Simulation summary

[rev-vdW-DF2 on r2SCAN+rVV10 geometries] hydrogenated amorphous silicon carbonitride (a-SiCN:H, 39 at.% H, Si36N22C28H54 cell), reaction Si-C + H2 → Si-H + H-C of one molecule with one Si-C bond, at one 1.89 Å bond picked for a low product, with the attacked Si bonded to 1 H, 1 N and 2 C, and the leaving C to 1 H and 3 Si at angles of 90°, 110° and 146° to the bond (remark: not checked against measurements; the glass is a bond-switching model): pre-reaction complex (PRC) formation energy from the free gas molecule and the empty glass host = -0.13 eV